Calculated properties

MgCd2ZnTe4 (R3m), R3m ordering, 30% unlike pairs; PET-OMat-S (machine-learned potential); E_form: -0.56 eV/atom
TaCu5 (P-62m); r²SCAN; E_form: 0.10 eV/atom
CuInGa4Se8 (P-42m); HSE (remark: doubtful: it includes the strain energy of another functional's geometry); E_form: -0.66 eV/atom
Nb2WS2Se4 (P3m1); SOGGA11 (remark: doubtful: it includes the strain energy of another functional's geometry); E_form: -0.79 eV/atom
Pd6NiIn2 (C2/m); PET-OMat-S (machine-learned potential); E_form: -0.32 eV/atom
ordered AmAs0.25P0.75 (Pm-3m); r²SCAN; E_form: -1.34 eV/atom
CoAg4Ni3 (Pm); PET-OMat-S (machine-learned potential); E_form: 0.26 eV/atom
LiGaGeO4 (I-4); MACE-MPA-0 (machine-learned potential); E_form: -2.00 eV/atom